Simulation summary

With r²SCAN ΔSCF, we obtain for an osmium-on-cadmium substitution (Os_Cd) in sphalerite-type CdTe (charge +2, atom: Te with 1 Os at 2.55 Å and 3 Cd at 2.99 Å, 2.6 Å from the defect) (remark: such values missed their lab check, which had only other elements) a Te 3d XPS chemical shift relative to the defect-free host of 0.98 eV, an initial-state contribution to the Te 3d core-level shift relative to the perfect crystal of 1.19 eV and a final-state contribution to the Te 3d core-level shift relative to the perfect crystal of -0.21 eV.